Formula	Symmetry	System	Functional	γ$_{surf}$ [J/m²]
W$_5$Si$_3$	I4/mcm, No. 140	(321) surface	r2SCAN	2.58
V$_2$Mo$_{13}$	P$\bar{1}$, No. 2	(012) surface	r2SCAN	3.39
SrCu$_4$As$_2$	R$\bar{3}$m, No. 166	(0001) surface	r2SCAN	1.07
BaAl$_{11}$	I4$_1$/amd, No. 141	(100) surface	r2SCAN	0.78